RPBE//rev-vdW-DF2 gives the reaction Ni(CH2CHCH2)(Cp)* → Ni(CH2CHCH)(Cp)* + H* on Ni/Si-terminated NiSi(111) (remark: this method puts whole depositions too far uphill) a reaction energy relative to isolated adsorbed species, without coadsorbate interactions of -1.13 eV.
r²SCAN+rVV10 gives the reaction C4H7O* → C3H7* + CO* at a full inhibitor layer of butanal (bound by butanal → C4H7O* + H*; 3.8 per nm²) on clean C54-TiSi2(001) surface (1.57 nm² cell) (remark: this method missed its lab check on layers' densities and losses; the products may lie far above their lowest places; the slab has a lower form) a reaction energy to the adsorbed products of 1.34 eV.
RPBE//rev-vdW-DF2 predicts that the dissociation of adsorbed CFCO into adsorbed CCO and F on Cu(111) (remark: not checked against measurements) has a reaction energy relative to isolated adsorbed species, without coadsorbate interactions of -1.52 eV.
rev-vdW-DF2 gives the dissociation of adsorbed CH3 into adsorbed CH2 and H on Ru(10-11) (remark: not checked against measurements) a reaction energy relative to isolated adsorbed species, without coadsorbate interactions of -0.28 eV.
optB88-vdW//rev-vdW-DF2 predicts that CH2C(O)CHCHCHC* + O* -> CH2C(O)CCHCHC* + OH* on Rh (211) (remark: not checked against measurements) has a reaction energy relative to isolated adsorbed species, without coadsorbate interactions of -0.34 eV.
rev-vdW-DF2//r²SCAN+rVV10 predicts that the reaction Br* + H* → HBr(g) (recombinative desorption) at two top atoms that surface each other across a trough (Ge-Br and Ge-H) on otherwise hydrogen-terminated Si(110) surface (1.25 nm² cell) (remark: not checked against measurements) has an energy of reaction to the separated products of 2.45 eV.
r²SCAN+rVV10//rev-vdW-DF2 gives the reaction CCH2CH2CHCCH2CHC* + O* → CCH2CH2CCCH2CHC* + OH* on Ir(211) (remark: not checked against measurements) a reaction energy relative to isolated adsorbed species, without coadsorbate interactions of -0.41 eV.
RPBE//rev-vdW-DF2 predicts that Ti(NH2)Br2* → Ti(NH2)Br* + Br* on N/Ti-terminated TiN(100) (remark: this method puts whole depositions too far uphill) has a reaction energy relative to isolated adsorbed species, without coadsorbate interactions of 0.50 eV.
r²SCAN on r²SCAN+rVV10 geometries predicts that the reaction Si-Si + H2O → Si-OH + H-Si of one molecule with one Si-Si bond in amorphous silicon nitride with excess silicon and 13 at.% incorporated H (SiN:H, simulated as Si52N56H16) (at one 2.5 Å bond picked as typical, with the attacked Si bonded to 3 N and 1 Si, and the leaving Si to 3 N and 1 Si at angles of 81°, 109° and 133° to the bond) (remark: the same calculation in r2SCAN+rVV10 missed its lab check on reaction energies; the glass is a bond-switching model; the attacked bond doesn't fully break) has a ΔEr with respect to the isolated gas molecule and the empty glass host (exothermic if < 0) of -0.26 eV.
RPBE//r²SCAN+rVV10 predicts that the etch step (*Ge)SiCl3 + HCl(g) → *GeH + SiCl4(g) (HCl breaking the last Si-Ge back bond; once the site has reacted with 2 Cl2; Ge in place of two of the site's Si neighbours) on Si(100)(2×1)-Cl, one Cl atop each dimer atom (1.18 nm² cell) (remark: not checked against measurements; includes the strain of a crowded layer; other bonds change too) has a reaction energy at infinite separation of both reactants and products of -4.00 eV, an energy change from the separated reactants to the products as adsorbed, desorption not included of -3.76 eV and a desorption energy of the volatile product of -0.23 eV.
r²SCAN+rVV10 predicts that the reaction MoCl5 → MoCl4* + Cl* at a full inhibitor layer of HCOOH (bound by HCOOH → CHO2* + ½ H2; 7.2 per nm²), less one molecule per cell, on bare Mo(110) (1.54 nm² cell) (remark: not checked against measurements; a product has no bond to the surface, and might desorb; the inhibitors move aside, over an unknown barrier) has a reaction energy from the separated reactants to the adsorbed products of -2.06 eV.
RPBE//rev-vdW-DF2 predicts that the bond scission step HCN* → CH* + N* on the Mo/N-terminated (001) facet of β-Mo2N (remark: not checked against measurements) has a reaction energy relative to isolated adsorbed species, without coadsorbate interactions of -0.91 eV.
r²SCAN+rVV10 predicts that the reaction [O]* + MoCl5 → Cl* + [O]MoCl4 at a full inhibitor layer of butanoic acid (bound by nPrCOOH → C4H7O* + O* + ½ H2; 4.0 per nm²) on clean (110) surface of tungsten (1.48 nm² cell) (remark: not checked against measurements) has a reaction energy including product desorption, relative to the separated reactants of 0.83 eV.
optB88-vdW//rev-vdW-DF2 predicts that the reaction Ta(N(CH3)2)4N* → Ta(N(CH3)2)4* + N* on N-terminated ε-TaN(10-11) (remark: this method puts whole depositions too far uphill) has a reaction energy relative to isolated adsorbed species, without coadsorbate interactions of 0.41 eV.
RPBE//rev-vdW-DF2 gives the formation of H* and O* from OH* on the Si-terminated IrSi(011) slab (bulk lattice parameters b < a < c) (remark: not checked against measurements) a reaction energy relative to isolated adsorbed species, without coadsorbate interactions of 1.20 eV.
optB88-vdW//rev-vdW-DF2 predicts that the dissociation of adsorbed CH3CH2C(O)CCHCHCH into adsorbed CH3CH2C(O)CCHCHC and H on Co(0001) (remark: not checked against measurements) has a reaction energy relative to isolated adsorbed species, without coadsorbate interactions of -0.08 eV.
r²SCAN+rVV10 predicts that the reaction Si-CH3 + HF → Si-F + CH4 of one molecule with one Si-CH3 bond in Si27C18O45H54 model of porous organosilicate glass (SiCOH) with two methyls for every three silicon atoms (at one 1.84 Å bond picked as typical, with the attacked Si bonded to 3 O and 1 C, and the leaving C to 3 H and 1 Si at angles of 111°, 111° and 111° to the bond) (remark: this method missed its lab check on reaction energies; the glass is a bond-switching model) has an E_products − E_reactants (free molecule and empty glass as reactants, byproduct removed to the gas phase) of -1.50 eV.
RPBE//rev-vdW-DF2 predicts that dissociation of adsorbed Al(CH3)ClF into Al(CH3)F* and Cl* on Al-terminated Al3Ta(110) (remark: this method puts whole depositions too far uphill) has a reaction energy relative to isolated adsorbed species, without coadsorbate interactions of 0.42 eV.
optB88-vdW//rev-vdW-DF2 gives dissociation of adsorbed SiH2N(CH3)2 into SiHN(CH3)2* and H* on Si-terminated NiSi2(111) (remark: not checked against measurements) a reaction energy relative to isolated adsorbed species, without coadsorbate interactions of -0.06 eV.
HSE06-D3(BJ)//r²SCAN+rVV10 predicts that the ligand transfer F* + Al(CH3)3 → CH3* + AlF(CH3)2, which hands CH3 to a top Sr atom (originally bonded to 7 F) on (111) facet of SrF2 (1.29 nm² cell) (remark: not checked against measurements; the ligand ends on another atom) has a reaction energy at infinite separation of both reactants and products of 1.02 eV.
rev-vdW-DF2 predicts that cyclo[CH(SiH)CHCHCHCH](ads) → C5H5(ads) + SiH(ads) over Si-terminated NbSi2 (10-12) (remark: not checked against measurements) has a reaction energy relative to isolated adsorbed species, without coadsorbate interactions of -0.12 eV.
HSE06-D3(BJ)//r²SCAN+rVV10 predicts that the reaction [C2H3O2]* + Ru(PhEt)(Et-chd) → [C2H3O2]Ru(PhEt)* + Et-chd (Ru(PhEt)(Et-chd) = (1-ethyl-1,4-cyclohexadiene)(ethylbenzene)ruthenium) at a full inhibitor layer of acetic acid (bound by AcOH + OH* → C2H3O2* + H2O; 0.7 per nm²) on methylated amorphous SiO2 (a model of SiOCH), with 2.8 Si-CH3 and 1.4 OH per nm² (1.45 nm² cell) (remark: not checked against measurements; one patch of a glass that a learned potential made; the slab may have a lower form) has a reaction energy including product desorption, relative to the separated reactants of 2.64 eV.
optB88-vdW//r²SCAN+rVV10 gives the reaction O-H* + HfCp(NMe2)3 → O-Hf(C5H5)(NMe2)2* + HNMe2 (HfCp(NMe2)3 = (cyclopentadienyl)tris(dimethylamido)hafnium) at a full inhibitor layer of ethanol (bound by EtOH + OH* → C2H5O* + H2O; 5.9 per nm²) on OH-terminated amorphous HfO2 (6.7 OH nm⁻²) (1.19 nm² cell) (remark: not checked against measurements; a surface atom is drawn up, over an unknown barrier; one patch of a glass that a learned potential made) a reaction energy from the separated reactants to the adsorbed products of 0.86 eV and a reaction energy including product desorption, relative to the separated reactants of 0.47 eV.
r²SCAN+rVV10//rev-vdW-DF2 gives the elementary step CH2N(C)CH2* → CH2NC* + CH2* on Ni-terminated δ-phase Ni2Si(100) (b < a < c setting) (remark: not checked against measurements) a reaction energy relative to isolated adsorbed species, without coadsorbate interactions of -0.29 eV.